crystal, space group, theory, absorption of a small sphere in water (400 to 700 nm) [μm²/μm³], absorption of a small sphere in water (700 to 1350 nm) [μm²/μm³]
MgNi2Sn4, R-3m, r2SCAN meta-GGA, 14, 5.7